{"formula": "orthorhombic Sr2Si(100)/cubic Mg2Ge(110)", "xc": "r2SCAN+rVV10", "work per unit area to separate the interface into two free surfaces [J/m²]": 1.06, "shortest nearest-neighbour distance across the interface [Å]": 2.51, "interface dipole potential step ΔV [eV]": -2.04}
{"formula": "tetragonal CdAs2(110)/orthorhombic InBr(010)", "xc": "r2SCAN+rVV10", "work per unit area to separate the interface into two free surfaces [J/m²]": 0.69, "shortest nearest-neighbour distance across the interface [Å]": 2.76, "interface dipole potential step ΔV [eV]": -0.03}